Calculated properties

Calculations on SrPbHf2O6 (space group Pmn2_1, orthorhombic) with DFT (PBE) yield a calculated E_g (direct) of 3.63 eV.
Calculations on Ba2Ru2O7 (space group C2) with r2SCAN meta-GGA yield a volumetric mass density of 5.76 g cm⁻³, an energy relative to competing phases of 108 meV per atom and an atomisation energy per atom of 5.16 eV/atom.
With r2SCAN+U, we obtain for AlVSi2O8 (space group C2, monoclinic) a volumetric mass density of 2.09 g cm⁻³ and an energy relative to competing phases of 98 meV per atom.
With r2SCAN meta-GGA, we obtain for Ca(ClO2)2 (space group Ccce, orthorhombic) a net spin moment of 0.00 μ_B/atom.
Calculations on LiNpO4 (space group C2/m, monoclinic) (spin-paired calculation) with r2SCAN meta-GGA yield a bulk modulus K of 69 GPa.
Calculations on ordered Sr1.25Ca0.75Si (space group Pm, monoclinic) with r2SCAN meta-GGA yield a volume per atom of 31.0 Å3/atom.
With r2SCAN meta-GGA, we obtain for Li2TiS3 (space group C2/m, monoclinic) a formation energy from the elements of -1.55 eV/atom.
With HSE06 hybrid DFT, we obtain for GaAlTe3 (space group Cm, monoclinic) a calculated band gap of 0.96 eV.